NPY10 (space group P2/m), +2% biaxial strain in the (001) plane by DFT-r2SCAN → longest Y–X distance (X = first-shell neighbor) 3.918 Å, out-of-plane strain normal to (001) -0.847 %
Ag2LaSi2 (space group I4/mmm) by DFT-PBEsol → density of states N(E) averaged over approximately E_F ± 0.2 eV 0.260 states/eV per atom
Mn2Fe2Ni (space group I4mm), -0.5% uniaxial strain along [001] by DFT-PBEsol (remark: doubtful) → net spin moment 0.9 μB/atom
BeLiO4V (space group I-4) by DFT-r2SCAN (remark: without LO-TO splitting) → top zone-centre optical mode 890 1/cm
Co2P2SSe (space group P21) by DFT-HSE06 (remark: doubtful) → hole effective mass (harmonic mean over directions) 0.321 m_e
Ga2O5Zn2 (space group R3m) by DFT-PBEsol (remark: without LO-TO splitting) → top zone-centre optical mode 669 1/cm
CaFe4MgO6 (space group C2/m) by MACE-MPA-0 (machine-learned potential) → highest zone-center phonon frequency of the computed cell 481.6 1/cm
calcium peroxide (space group Pna21) by DFT-HSE06 → calculated VBM–CBM gap 5.8 eV
PdGeSe4 (space group P2/m) by r2SCAN+D3(BJ) → calculated VBM–CBM gap 0.0 eV
NbP (space group R3m), on the lattice of ZrP by AM05 → density of states N(E) averaged over approximately E_F ± 0.2 eV 0.936 states/eV per atom, average Fermi velocity 3.559 10⁵ m/s
Ag3Ni2Ti3 (space group P-62m) by DFT (LDA) → density of states N(E) averaged over approximately E_F ± 0.2 eV 0.909 states/eV per atom
Al2Mn (space group P4/mmm) by DFT (LDA) → net spin moment 0.4 μB/atom
Zr2Si2TeSe (space group P4mm), -2% biaxial strain in the (110) plane by DFT-HSE06 → volume per atom 20 Å³/atom
AsP3Te6 (space group Cm) by r2SCAN+D3(BJ) → volume per atom 28 Å³/atom
BFSe (space group Amm2) by r2SCAN+D3(BJ) → enthalpy of formation -1.3 eV per atom
Ge4PbSn (space group Imm2), +6.75% shear strain between [010] and [100] by DFT-HSE06 → calculated VBM–CBM gap 0.0 eV